DFT results

We ran HSE06 on the (100) facet of La1 Mg1 Sn1 [P4/nmm] (13.8 Å thick film) and found that its theoretical VBM–CBM gap is 0.00 eV.

When a neutral O vacancy in SrCu7O12 [Im-3] (40-atom cell) is calculated with r2SCAN+D3(BJ), the electronic DOS in a window of about ±0.4 eV centered on the Fermi energy is 0.422 states/eV per atom.

We ran HSE06 on Ba1 In3 Mn1 [Pm-3m] (remark: doubtful) and found that its cell volume per atom is 28.9 Å3/atom.

When a substitutional yttrium impurity at the calcium site (Y(Ca)) in Ca2 Mg9 Sr1 [R-3m] (1 of 8 replaced) is calculated with PET-OMat-S (machine-learned potential), the ΔE_sub is 0.11 eV.

When the (100) surface of Na2CdSiSe4 [I-4] (16.7 Å film) is calculated with rev-vdW-DF2 (remark: doubtful: it includes the strain energy of another functional's geometry), the surface energy per unit area is 0.33 J m-2.

When the (100) facet of Au1 Co2 Zr2 [P4/mbm] (6.9 Å thick film) is calculated with EAM (force field), the surface energy per unit area is 1.71 J m-2.

When Hf substituting for Sr (next to 4 In and 3 Sn) in Sr2InSn [P21/m] (1 in 16) is calculated with SOGGA (remark: doubtful: it includes the strain energy of another functional's geometry), the ΔE_sub is 1.94 eV.

When a neutral nitrogen-site vacancy (V(N)) (site 2 of 5) in Al1 As1 Ga5 N5 [Cm] (36-atom supercell) is calculated with PBEsol, the electronic DOS in a window of about ±0.4 eV centered on the Fermi energy is 0.103 states/eV per atom.